Calculations on Vac_Al–Be_Al in theta-Al2O3 (in the energetically most favorable arrangement on its migration route) with HSE06 hybrid DFT (remark: the pair may not be bound; a rival form or path lies close; not checked against measurements) yield a defect relaxation volume in charge state -4 at E_F = E_VBM of -3.4 Å^3 and a relaxation volume ΔV_rel of the -4 charge state, Fermi energy at the conduction band edge of -32.5 Å^3.
With r2SCAN meta-GGA, we obtain for N on C's site next to interstitial N in 4H-SiC in P63mc (in its lowest form at each charge) (remark: the pair may not be bound; not checked against measurements) a defect relaxation volume in charge state +2 at E_F = E_VBM of 7.9 Å^3, a relaxation volume ΔV_rel of the +2 charge state, Fermi energy at the conduction band edge of 8.6 Å^3, a strain derivative of the defect formation energy, dE_f/dε, for biaxial tension in the (001) plane, q = +2, E_F at the VBM of -273 meV/%, a lowest slope of formation energy vs. tensile strain among defect orientations, uniaxial stress along [100], charge +2, Fermi level at the valence band maximum of -150 meV/% and a maximum strain derivative of the defect formation energy over orientations, uniaxial tension along [100], charge state +2, Fermi level at the VBM of -27 meV/%.
With DD-r2SCAN, we obtain for Zr_Al–Zn_Al in wurtzite AlN (energetically preferred configuration in each charge state) (remark: not checked against measurements) a defect relaxation volume in charge state -1 at E_F = E_VBM of 13.4 Å^3, a relaxation volume ΔV_rel of the -1 charge state, Fermi energy at the conduction band edge of 6.4 Å^3, a strain derivative of the defect formation energy, dE_f/dε, for biaxial tension in the (001) plane, q = -1, E_F at the VBM of -495 meV/%, a lowest slope of formation energy vs. tensile strain among defect orientations, uniaxial stress along [100], charge -1, Fermi level at the valence band maximum of -182 meV/% and a maximum strain derivative of the defect formation energy over orientations, uniaxial tension along [100], charge state -1, Fermi level at the VBM of -165 meV/%.
With r2SCAN meta-GGA, we obtain for O_i–Ge_Y in cubic Y2O3 (energetically preferred configuration in each charge state) (remark: not checked against measurements) a defect relaxation volume in charge state +1 at E_F = E_VBM of -5.4 Å^3, a relaxation volume ΔV_rel of the +1 charge state, Fermi energy at the conduction band edge of -1.0 Å^3, a minimum dE_f/dε over defect orientations for biaxial tensile strain in the (001) plane, q = +1, E_F at the VBM of 24 meV/%, a maximum dE_f/dε over defect orientations for biaxial tensile strain in the (001) plane, q = +1, E_F at the VBM of 64 meV/%, a lowest slope of formation energy vs. tensile strain among defect orientations, uniaxial stress along [110], charge +1, Fermi level at the valence band maximum of -20 meV/% and a maximum strain derivative of the defect formation energy over orientations, uniaxial tension along [110], charge state +1, Fermi level at the VBM of 48 meV/%.